First-principles data

GeNiZr [P-62m] | r2SCAN+rVV10 | ρ_calc 7.98 g cm⁻³ | energy relative to the most stable decomposition products 86 meV atom⁻¹ | atomisation energy per atom 5.75 eV/atom | Fermi-level density of states 0.51 per eV per atom
tetragonal TlS [I4/mcm] | r2SCAN+rVV10 | ρ_calc 7.61 g cm⁻³ | energy relative to the most stable decomposition products -1 meV atom⁻¹ | atomisation energy per atom 3.04 eV/atom [experiment: density 7.61 g/cm³ (tetragonal)]
Y8GeSi7 [C2] | r²SCAN | ρ_calc 4.66 g cm⁻³ | energy relative to the most stable decomposition products 2 meV atom⁻¹ | atomisation energy per atom 5.25 eV/atom | Fermi-level density of states 0.45 per eV per atom
O20Pb3Sn7 [Cmmm] | r²SCAN | ρ_calc 7.73 g cm⁻³ | energy relative to the most stable decomposition products 10 meV atom⁻¹ | atomisation energy per atom 4.48 eV/atom
AlBeEr [P6_3mc] | r²SCAN | ρ_calc 6.13 g cm⁻³ | energy relative to the most stable decomposition products 74 meV atom⁻¹ | Fermi-level density of states 0.14 per eV per atom
MoNi16O32Si7 [P-43m] | r2SCAN+U | ρ_calc 5.43 g cm⁻³
Ba4GaMn3O28P8 [P1] | r2SCAN+U | ρ_calc 4.15 g cm⁻³ | energy relative to the most stable decomposition products 38 meV atom⁻¹
RaHfTe3 [Pnma] | r2SCAN+rVV10 | ρ_calc 7.55 g cm⁻³ | energy relative to the most stable decomposition products -7 meV atom⁻¹ | atomisation energy per atom 4.56 eV/atom
AgCa2GaTe4 [I-42m] | r2SCAN+rVV10 | ρ_calc 4.35 g cm⁻³ | energy relative to the most stable decomposition products 229 meV atom⁻¹ | atomisation energy per atom 3.47 eV/atom
Ba2NiTiO6 [R3m] | r²SCAN | ρ_calc 6.14 g cm⁻³ | energy relative to the most stable decomposition products 11 meV atom⁻¹ | atomisation energy per atom 5.72 eV/atom
BeZnAsI [Pna21] | r2SCAN+rVV10 | ρ_calc 4.86 g cm⁻³ | energy relative to the most stable decomposition products 47 meV atom⁻¹ | atomisation energy per atom 2.85 eV/atom
Lu6Te15Y4 [R-3c] | r2SCAN+D4 | ρ_calc 6.44 g cm⁻³ | energy relative to the most stable decomposition products 44 meV atom⁻¹